Computed values

Crystal	Case	Functional	Remark	Result
H-covered GaN(0001), with one Si atom in the nearest like top site that isn't bonded to the site	reaction H* + H* → H2(g) (recombinative desorption) at two neighbouring top atoms (Ga-H and Ga-H), H-covered to 0.75 monolayer, 1.05 nm² periodic surface cell	transition-state theory on HSE06-D3(BJ)//r2SCAN+rVV10	r2SCAN+rVV10 missed its lab check on barriers; the products lie above the transition state	log10(k/s⁻¹) at 700 °C 2.5; log10(k/s⁻¹) at 900 °C 4.4; log10(k/s⁻¹) at 1100 °C 5.7
Ni–NH3 bond cleavage in gas-phase Ni(NH3)	-	r2SCAN-D4//ωB97X-D3(BJ)	not checked against measurements; a ground state's spin is unsure; an electronic state is unsure	bond cleavage energy at 0 K 0.69 eV